Calculations on the reaction MoCl5 → MoCl4* + Cl* at a full inhibitor layer of acetylacetone (enol) (bound by Hacac + OH* → C5H7O2* + H2O; 3.0 per nm²) on hydroxylated m-ZrO2(-111), bridging OH coverage 4.5 nm⁻² (at a gas pressure of 10 Pa, in a 1.33 nm² simulation cell) with transition-state theory on HSE06-D3(BJ)//r²SCAN+rVV10 (remark: not checked against measurements; an unconfirmed saddle; the adsorbed precursor is ionized, so this holds only at about one per cell; with estimated vibrations) yield a lg(k/s⁻¹) for the reaction starting from the adsorbed state, 400 °C of 8.3. With transition-state theory on optB88-vdW//r²SCAN+rVV10, we obtain for the reaction WF6 → WF5* + F* at a full inhibitor layer of (dimethylamino)trimethylsilane (bound by SiMe3(NMe2) + H* → SiC3H9* + C2H7N; 2.8 per nm²), less one molecule per cell, on amorphous SiO2 with 4.1 OH/nm² (at a gas pressure of 10 Pa, in a 1.45 nm² simulation cell) (remark: not checked against measurements; an unconfirmed saddle; one patch of a glass that a learned potential made; the slab has a lower form; with estimated vibrations) a lg(k/s⁻¹) for the reaction starting from the adsorbed state, 400 °C of 5.7.